First-principles data

## Si0.5Ge0.5(100)-(2×1) with the dangling bond of every dimer atom saturated by one H, surface Ge atom (bonded to 2 Ge and Si; 0.2 Å above the adsorbate-free surface's top heavy atom) beside reacted 1,3-dimethylimidazol-2-ylidene (turned into C5H9N2 (with H from the slab, with no bond to the surface)), 0.82 nm⁻² coverage
PBEsol ΔSCF on r²SCAN+rVV10 geometries results
remark: one random arrangement of the alloy; a 3p hole stands in for the 3d one; other products may be lower
core-level Ge 3d5/2 binding energy (from the vacuum level of the adsorbate-free surface, calibrated to one measured line): 33.33 eV
core-level Ge 3d5/2 binding-energy shift (relative to the substrate's own line): -0.36 eV

## bare (100)-oriented silicon surface with asymmetric dimers in a primitive (2×2) pattern, Ge atom (in GeH3; bonded to 3 H, and to Si of the surface) of reacted GeH4 (split into GeH3 (on Si) and H (on Si)), 0.85 nm⁻² coverage
r²SCAN ΔSCF on r²SCAN+rVV10 geometries results
remark: its lab check passed, but had no case like this; a 3p hole stands in for the 3d one; other products may be lower
core-level Ge 3d5/2 binding energy (from the vacuum level of the adsorbate-free surface, calibrated to one measured line): 35.08 eV

## OH/H-terminated Ge(100)-(2×1) (one of each per dimer, all OH on the same side of the dimer row), surface Ge atom (bonded to H and 3 Ge; 1.6 Å below the surface's top heavy atom; one of 4 alike)
r²SCAN ΔSCF on r²SCAN+rVV10 geometries results
remark: a 3p hole stands in for the 3d one
core-level Ge 3d5/2 binding energy (from the vacuum level, calibrated to one measured line): 33.93 eV
core-level Ge 3d5/2 binding-energy shift (relative to the substrate's own line): 0.09 eV
initial-state part of the Ge 3d5/2 shift (relative to the substrate's own line): -0.06 eV
final-state (screening) part of the Ge 3d5/2 shift (relative to the substrate's own line): 0.15 eV

## gaseous germanium dichloride (GeCl2), Ge atom (bonded to 2 Cl), isolated molecule
r²SCAN ΔSCF on r²SCAN+rVV10 geometries results
remark: a 3p hole stands in for the 3d one
core-level Ge 3d5/2 binding energy (from the vacuum level, calibrated to one measured line): 38.49 eV
core-level Ge 3d5/2 binding-energy shift (relative to Ge bonded to 4 H in gaseous GeH4): 1.64 eV
initial-state part of the Ge 3d5/2 shift (relative to Ge bonded to 4 H in gaseous GeH4): 1.79 eV
final-state (screening) part of the Ge 3d5/2 shift (relative to Ge bonded to 4 H in gaseous GeH4): -0.15 eV

## (101) surface of α-cristobalite SiO2 with a single-silanol density of 4.9 nm⁻², Ge atom (in C6H20GeHfN3O3; bonded to 3 O, and to O of the surface) of the adsorbed product of the step Ge-O-H* + Hf(NMe2)4 → Ge-O-Hf(NMe2)3* + HNMe2 (earlier: GeCl4 binds at O-H and loses Cl as HCl, then H2O replaces the grafted group's Cl with OH, releasing HCl (three times)), 0.61 nm⁻² coverage
r²SCAN ΔSCF on r²SCAN+rVV10 geometries results
remark: its lab check passed, but had no case like this; a 3p hole stands in for the 3d one; the product may have lower forms
core-level Ge 3d5/2 binding energy (from the vacuum level of the adsorbate-free surface, calibrated to one measured line): 37.27 eV

## bare NiSi(010), in the setting Pnma, whose b is the shortest axis, Ge atom (in Cl2Ge; bonded to 2 Cl, and to Ni of the surface) of reacted GeCl4 (split into Cl3Ge (on Ni and Si) and Cl (on Si)), coverage 0.89 per nm²
RPBE ΔSCF on r²SCAN+rVV10 geometries results
remark: its lab check passed, but had no case like this; the thin slab distorts; the surface is metastable, as it has a lower form; a 3p hole stands in for the 3d one; other products may be lower
core-level Ge 3d5/2 binding energy (from the Fermi level, calibrated to one measured line): 30.47 eV

## bare rutile-phase GeO2 (110) substrate
PBEsol ΔSCF on r²SCAN+rVV10 geometries results
remark: its lab check passed, but had no case like this; a 3p hole stands in for the 3d one
core-level Ge 3d5/2 binding energy (interior line, about 6 Å deep, from the vacuum level, calibrated to one measured line): 38.25 eV

## pristine (001) facet of C54-type TiSi2, Ge atom (bonded to 4 H, and to 2 Si and 2 Ti of the surface) of intact adsorbed GeH4, 0.64 nm⁻² coverage
RPBE ΔSCF on r²SCAN+rVV10 geometries results
remark: its lab check passed, but had no case like this; the thin slab distorts; the surface is metastable, as it has a lower form; partly dissociated, with a bond stretched by over 18%; a 3p hole stands in for the 3d one; at best metastable, as a reacted form is lower
core-level Ge 3d5/2 binding energy (from the Fermi level, calibrated to one measured line): 29.93 eV

## clean (111) surface of copper, Ge atom (bonded to 2 H, and to 3 Cu of the surface) of intact adsorbed GeH2, 1.14 nm⁻² coverage
RPBE ΔSCF on r²SCAN+rVV10 geometries results
remark: its lab check passed, but had no case like this; a 3p hole stands in for the 3d one; at best metastable, as a reacted form is lower
core-level Ge 3d5/2 binding energy (from the Fermi level, calibrated to one measured line): 28.71 eV

## gaseous bis(bis(trimethylsilyl)amido)germanium (Ge(hmds)2), Ge atom (bonded to 2 N), isolated, in vacuum
r²SCAN ΔSCF on r²SCAN+rVV10 geometries results
remark: a 3p hole stands in for the 3d one
core-level Ge 3d5/2 binding energy (from the vacuum level, calibrated to one measured line): 35.60 eV
core-level Ge 3d5/2 binding-energy shift (relative to Ge bonded to 4 H in gaseous GeH4): -1.25 eV
initial-state part of the Ge 3d5/2 shift (relative to Ge bonded to 4 H in gaseous GeH4): -0.18 eV
final-state (screening) part of the Ge 3d5/2 shift (relative to Ge bonded to 4 H in gaseous GeH4): -1.07 eV

## bare (110) face of NiAl, Ge atom (in GeH3; bonded to 3 H, and to 2 Ni of the surface) of reacted GeH4 (split into GeH3 (on Ni) and H (on Ni)), 1.08 nm⁻² coverage
PBEsol ΔSCF on r²SCAN+rVV10 geometries results
remark: its lab check passed, but had no case like this; a 3p hole stands in for the 3d one; other products may be lower
core-level Ge 3d5/2 binding energy (from the Fermi level, calibrated to one measured line): 29.53 eV

## gaseous bis(1-dimethylamino-2-methyl-2-propoxo)germanium (Ge(dmamp)2), Ge atom (bonded to 2 O and N), isolated molecule
PBEsol ΔSCF on r²SCAN+rVV10 geometries results
remark: a 3p hole stands in for the 3d one
core-level Ge 3d5/2 binding energy (from the vacuum level, calibrated to one measured line): 34.72 eV
core-level Ge 3d5/2 binding-energy shift (relative to Ge bonded to 4 H in gaseous GeH4): -2.13 eV

## clean (111) surface of rhodium, Ge atom (bonded to 3 Rh of the surface) of reacted GeCl4 (split into Ge (on Rh) and 4 × Cl (on Rh)), 1.01 nm⁻² coverage
r²SCAN ΔSCF on r²SCAN+rVV10 geometries results
remark: its lab check passed, but had no case like this; a 3p hole stands in for the 3d one; other products may be lower
core-level Ge 3d5/2 binding energy (from the Fermi level, calibrated to one measured line): 28.45 eV

## gaseous germylene (GeH2), Ge atom (bonded to 2 H), isolated, in vacuum
r²SCAN ΔSCF on r²SCAN+rVV10 geometries results
remark: a 3p hole stands in for the 3d one
core-level Ge 3d5/2 binding energy (from the vacuum level, calibrated to one measured line): 37.54 eV
core-level Ge 3d5/2 binding-energy shift (relative to Ge bonded to 4 H in gaseous GeH4): 0.69 eV
initial-state part of the Ge 3d5/2 shift (relative to Ge bonded to 4 H in gaseous GeH4): 0.31 eV
final-state (screening) part of the Ge 3d5/2 shift (relative to Ge bonded to 4 H in gaseous GeH4): 0.38 eV